First-principles data

amorphous In-Ga-Zn oxide (In:Ga:Zn = 1:4:1), O atom (bonded to 1 In and 2 Ga; 2.69 Å from the defect) at interstitial H (charge +1; as a hydroxyl; nearest metals Ga at 2.4 Å, In at 2.8 Å, Ga at 2.8 Å, Ga at 3.0 Å and In at 3.1 Å) / r2SCAN (remark: not checked against measurements; a learned potential made the glass; without the cell's charged background, about 0.2 eV higher per unit of positive charge; with the core hole its sign may differ) / ΔEB(O 1s, initial state) with respect to the pristine-film O average: -0.65 eV / ΔEB(O 1s, initial state) with respect to the same site in the defect-free cell: 0.17 eV
amorphous mixed oxide of indium, gallium and zinc in the atomic proportions 2:3:1, O atom (bonded to 1 In and 2 Ga; 3.21 Å from the defect) at an O vacancy (charge 0; the missing O was bonded to 1 In and 2 Ga; nearest metals In at 1.3 Å, Ga at 1.8 Å, Ga at 2.4 Å, In at 3.3 Å and Zn at 3.5 Å) / r2SCAN (remark: not checked against measurements; a learned potential made the glass; with the core hole its sign may differ) / ΔEB(O 1s, initial state) with respect to the pristine-film O average: -0.28 eV / ΔEB(O 1s, initial state) with respect to the same site in the defect-free cell: -0.13 eV
amorphous indium zinc oxide with an atomic In:Zn ratio of 1:2, O atom (bonded to 4 Zn; 3.49 Å from the defect) at an O vacancy (charge 0; the missing O was bonded to 1 In and 3 Zn; nearest metals Zn at 1.7 Å, In at 2.4 Å, Zn at 2.4 Å, Zn at 2.7 Å and Zn at 3.0 Å) / r2SCAN (remark: not checked against measurements; a learned potential made the glass; with the core hole its sign may differ) / ΔEB(O 1s, initial state) with respect to the pristine-film O average: 0.30 eV / ΔEB(O 1s, initial state) with respect to the same site in the defect-free cell: 0.21 eV
amorphous mixed oxide of indium, gallium and zinc in the atomic proportions 2:1:2, O atom (bonded to 3 In and 1 Ga; 3.11 Å from the defect) at an O vacancy (charge +2; the missing O was bonded to 2 In and 1 Ga; nearest metals Ga at 2.0 Å, In at 2.2 Å, In at 2.5 Å, Ga at 3.3 Å and Zn at 3.6 Å) / r2SCAN (remark: not checked against measurements; a learned potential made the glass; includes a lasting rearrangement of the glass; without the cell's charged background, about 0.2 eV higher per unit of positive charge; with the core hole its sign may differ) / ΔEB(O 1s, initial state) with respect to the pristine-film O average: 0.01 eV / ΔEB(O 1s, initial state) with respect to the same site in the defect-free cell: 0.14 eV